First-principles data

compound, symmetry, functional, result
NiMgRb2F6, P4/mmm, r2SCAN+U, mean spins with what they induce (Ni) 2 μB
PdNiTi4, P4/mmm, r2SCAN, formation energy -0.4 eV per atom
TcCl2F5, P-1, r2SCAN+rVV10 shifted to the HSE06 gap, calculated onset above band gap 0.01 eV; onset of direct absorption at 10 per μm 1.06 eV; direct absorption at 589 nm 4.3 per μm; efficiency of an ideal solar cell 0.5 μm thick by direct absorption 18.4 %
MgW2Rh9, P4/mmm, r2SCAN, calculated band gap 0.0 eV
FrLiI2, P4/nmm, r2SCAN+rVV10, electron density of states mass 0.31 m_e; effective density of conduction states at 300 K 4.4e+18 per cm³; distance to the next conduction band 0.16 eV; hole mass 0.66 m_e; hole density of states mass 3.3 m_e; effective density of valence states at 300 K 1.5e+20 per cm³
CuAgF4, I4/mcm, r2SCAN, distance to the next valence band 0.00 eV
Ni2CuSn, Pmmn, r2SCAN, plasma frequency 6.10 eV; rms Fermi velocity 6.09 ×10⁵ m/s; resistivity times mean free path 8.76 ×10⁻¹⁶ Ω m²; lowest plasma frequency 4.83 eV; highest plasma frequency 6.99 eV; resistivity times mean free path along best axis 6.78 ×10⁻¹⁶ Ω m²
CuRhSr3, P2_1/m, r2SCAN, mean Bader charge (Sr) 1.14 e; mean Bader charge (Rh) -2.09 e; mean Bader charge (Cu) -1.34 e
Sc2NiGa, Fm-3m, r2SCAN, "electrons per atom (filled shells, Sc 3d) 1.9; band centre from the Fermi level (filled shells, Sc 3d) -1.89 eV; electrons per atom (filled shells, Ni 3d) 8.8; band centre from the Fermi level (filled shells, Ni 3d) -1.98 eV; electrons per atom (filled shells, Ga 4s) 1.3; band centre from the Fermi level (filled shells, Ga 4s) -6.70 eV"
AlAuPd, P-62m, r2SCAN, nearest neighbours (Pd–Al) 2.55 Å; nearest neighbours (Au–Al) 2.67 Å
AuYSrTe3, Pnma, r2SCAN+rVV10, formation energy -1.4 eV per atom
KCs3I4, Cmmm, r2SCAN + SOC, r2SCAN gap with the coupling 4.19 eV
Zn2PtMg4, R-3m, r2SCAN, volume 18 Å³ per atom
TlCaCrCl6, P-31c, r2SCAN+U+rVV10 shifted to the HSE06 gap, refractive index at long wavelengths 1.85; electronic permittivity 3.41; refractive index at 589 nm 1.91; birefringence at long wavelengths 0.006; birefringence at 589 nm 0.011; Abbe number 17
CoTaZr, Fddd, r2SCAN, quadrupole coupling size (Ta) 774 MHz; highest NQR line (Ta) 155 MHz; field gradient Vzz (Co) 2.09 ×10²¹ V/m²; field gradient's asymmetry (Co) 0.04; quadrupole coupling size (Co) 21.2 MHz; highest NQR line (Co) 4.54 MHz
GaInO3 II, -, r2SCAN + SOC, valence spin splitting 0.00 meV; valence spin splitting coefficient α 0.00 eV Å; conduction spin splitting 0.00 meV; conduction spin splitting coefficient α 0.00 eV Å